Computed values

We ran r²SCAN+rVV10 on the reaction ZrCl4 → ZrCl3* + Cl* (dissociative adsorption) on (0001)-oriented SiO2 in the α-quartz phase with an uncovered, siloxane-bridged surface (cell area 1.44 nm²) (remark: one edge is a state of the slab's back) and found that its vacuum-aligned highest occupied eigenvalue of the initial slab is -8.78 eV and its slab LUMO energy relative to vacuum before the reaction step is -2.26 eV.

When the etch step I2(g) → I (on a further Si) + I (on a further Si), with the surface's Si-Si parted, and Si-H formed (the first reaction of I2 near the Si-Si back bond of (*Si)(*SiH)2SiI) on Si(110), with one H on each top Si atom (1.25 nm² cell) is calculated with r²SCAN+rVV10 (remark: its k-points omit Γ, so the gap may be too wide), the pre-reaction highest occupied energy level of the slab with respect to vacuum is -5.46 eV and the lowest unoccupied level of the slab relative to the vacuum level before reaction is -3.39 eV.

When the etch step (*N)SiF3 + H2O(g) → *NH + SiF3(OH)(g) (H2O breaking the last Si-N back bond; once the site has reacted with 2 HF) on F/NH-terminated β-Si3N4(0001) (6.0 F/nm², 6.0 NH/nm²) (cell area 1.50 nm²) is calculated with r²SCAN+rVV10 (remark: one edge is a state of the slab's back), the pre-reaction highest occupied energy level of the slab with respect to vacuum is -6.38 eV, the lowest unoccupied level of the slab relative to the vacuum level before reaction is -1.76 eV and the E_HOMO − E_vac of the slab (after the step, any gaseous product desorbed) is -6.07 eV.

We ran r²SCAN+rVV10 on the etch step (*NH)2(*O)Si(OH) + HF(g) + H2O(g) → (*NH)2(*O)SiF + H2O(g) + H2O(g) (HF replacing OH, with H2O as the proton's relay) on amorphous Si2N2O with 1.7 NH2, 3.4 OH and 3.4 NH per nm² (at the Si that starts bonded to O at 1.62, O at 1.66, N at 1.70 and N at 1.73 Å, whose 1.62 Å bond breaks, 1.18 nm² cell) (remark: its edge-sharing tetrahedra may be unusually reactive; one patch of a glass that a learned potential made; one site of one small amorphous model; the surface is metastable, as it has a lower form) and found that its E_HOMO − E_vac of the slab (after the step, any gaseous product desorbed) is -5.53 eV, its lowest unoccupied energy level of the slab relative to vacuum after the reaction step and removal of any gaseous product is -1.10 eV and its outward surface dipole change per cell from before to after the step, with any gas-phase product removed is 0.03 e Å.

When the etch step (*Ge)Ge(OH)3 + H2O(g) → *GeH + Ge(OH)4(g) (H2O breaking the last Ge-Ge back bond) on hydrogen-terminated germanium (111) with one Ge-H bond per top-layer atom (cell area 1.25 nm²) is calculated with r²SCAN+rVV10 (remark: its k-points omit Γ, so the gap may be too wide), the pre-reaction highest occupied energy level of the slab with respect to vacuum is -4.81 eV, the lowest unoccupied level of the slab relative to the vacuum level before reaction is -3.32 eV and the E_HOMO − E_vac of the slab (after the step, any gaseous product desorbed) is -4.69 eV.

We ran r²SCAN+rVV10 on the reaction O-H* + Si2Cl6 → O-Si(SiCl3)Cl2* + HCl (first ligand exchange; SiCl3 = trichlorosilyl) on hydroxylated MgO(111), with 13.1 bridging OH per nm² (cell area 0.91 nm²) and found that its vacuum-aligned highest occupied eigenvalue of the initial slab is -3.81 eV, its slab LUMO energy relative to vacuum before the reaction step is -0.59 eV, its E_HOMO − E_vac of the slab after the reaction step with any gaseous product removed is -5.40 eV and its slab LUMO energy relative to vacuum after the reaction step (any gaseous product removed) is -2.11 eV.